Simulation summary

crystal, space group, functional, lowest zone-center optical phonon frequency (negative if imaginary) [cm^-1]
YRu2GeAs, "I4mm, tetragonal", MACE-MPA-0 (machine-learned potential), 96.32